compound  system  method  remark  closest F···Al contact, F of the molecule to Al of the surface [Å]  closest Mo···O contact, Mo of the molecule to O of the surface [Å]  maximum relative elongation of the molecule's Mo–F bonds on adsorption [%]  net Bader charge of the adsorbed molecule [e]
bare amorphous Al2O3  MoF6 adsorbed, 1.11 nm² cell  r2SCAN+rVV10  one patch of a glass that a learned potential made; the adsorbed molecule has a nearly broken bond  1.73  1.90  22  -0.51